compound; space group; case; theory; remark; result
Ba2V3O9; P21; -; AM05; doubtful: it includes the strain energy of another functional's geometry; ΔE_f -2.8 eV/atom
HgZn5Te6; R3; Br substituting for Te (site 2 of 4), 1 in 12; HSE06; doubtful: this method may have relaxed the cell to another structure than the given one; substitutional energy 1.4 eV
CoNi2InSb; P-6m2; neutral In self-interstitial, 30-atom cell, μ_i = μ_i(pure element); PBEsol; -; E_form 0.0 eV
Cu2CdSiS3Se; Cm; (010) surface plane, slab thickness = 15.5 Å; HISS; -; calculated band gap E_g 2.9 eV